ωB97X-D3(BJ) gives the transition state of the gas-phase protolysis Ni(Me-amd)2 + HCOOH → Ni(Me-amd)(HCOO) + HMe-amd (singlet path; HMe-amd: N,N'-dimethylacetamidine, Me-amd: N,N'-dimethylacetamidinate) (remark: spin-contaminated) a length of the developing hydrogen–nitrogen bond of 1.07 Å and a Mayer bond order (MBO) of the H–N bond being formed of 0.77.
r²SCAN predicts that an O vacancy in the near-interface region of SiO₂ on polar-face 4H-SiC (5.2 Å into the amorphous SiO2 from interface 1, the Si face, (0001), of 4H-SiC against SiO2, total charge 0, reaction: Si-Si + a free H atom → Si• + H-Si, or a bridge of H) (remark: one path at one site in one model; the start is hardly a minimum; more than one step, with one saddle converged; only H's modes are counted; not checked against measurements) has a ΔZPE of the forward barrier for H of -0.001 eV, a ΔE_ZPE‡ (forward, D) of 0.000 eV, a ZPVE correction to the reverse reaction barrier with H of -0.203 eV, a ΔZPE of the reverse barrier with deuterium of -0.143 eV, a reaction-energy shift from zero-point motion for ¹H of 0.202 eV and a ΔZPE of reaction for D of 0.143 eV.
r²SCAN+rVV10 predicts that the reaction Al-O + H2 → Al-H + H-O of one molecule with one Al-O bond in vitreous Al₃O₃N (minimum encountered when sampling such bonds) (remark: this method missed its lab check on reaction energies; a learned potential made the glass; the search is unsure in glasses with a metal; the attacked bond doesn't fully break) has an E(product) − E(empty glass) − E(free molecule) of 0.27 eV.
HSE06 (relaxed in HSE06) predicts that H_i defect in amorphous In-Ga oxide, cation ratio In:Ga = 1:5 (180-atom model no. 3, E_F = E_CBM, chemical potential from ½H₂) (remark: a learned potential made the glass; the activation energy is too high, to judge by measurements) has a sum of the lowest formation energy and the long-range migration barrier, charge +1 of 0.58 eV.
HSE06 on r²SCAN+rVV10 geometries gives polar orthorhombic Hf₀.₅Zr₀.₅O₂ (S.G. 29, Pca21), 1.56% O site vacancies, uncompensated (film constrained in plane to the (001) net of the polar phase, biaxially strained by 0%, own lowest-energy orientation, alloy modeled by one Hf₁₆Zr₁₆O₆₃ SQS) (remark: not checked against measurements) a calculated band gap (counting any defect levels) of 2.4 eV.
HSE gives a Si–Sr defect pair (Si_Hf–Sr_Hf) in monoclinic HfO₂ (charge -1, spin 1/2, about C1 symmetry, nucleus: Sr with 7 O at 2.27 to 2.61 Å, part of the defect, 4.41 Å from the atom with the most spin) (remark: this charge is never the stable one; the isotropic part lacks core polarization) a principal HFCC A(⁸⁷Sr), smallest in magnitude of -3.59 MHz, an intermediate-magnitude principal value of the ⁸⁷Sr hyperfine tensor of -3.60 MHz and a ⁸⁷Sr principal hyperfine coupling constant of largest magnitude of -7.47 MHz.
LAK on r²SCAN geometries gives an O atom (bonded to 2 Ga and 1 Zn; 3.42 Å from the defect) at an O vacancy (charge 0; the missing O was bonded to 2 Ga and 1 Zn; nearest metals Ga at 1.5 Å, Ga at 1.7 Å, Zn at 2.6 Å, Zn at 3.2 Å and Ga at 3.6 Å) in amorphous Ga-Zn oxide (Ga:Zn = 2:1) (remark: such values missed their lab check; a learned potential made the glass) a NQCC C_Q for ¹⁷O of 4.92 MHz.
DD-RSH-CAM gives an Ag atom occupying a Hf lattice site in HfZrO₄ (P2₁) (alloy with an ordered atomic arrangement) a d_NN(Ag–O) at q = +1 of 1.98 Å, an off-centre displacement of the Ag atom at charge +1 of 0.23 Å, a d_NN(Ag–O) at q = 0 of 1.98 Å, an off-centre displacement of the Ag atom at charge 0 of 0.24 Å, a d_NN(Ag–O) at q = -1 of 2.10 Å and an off-centre displacement of the Ag atom at charge -1 of 0.23 Å.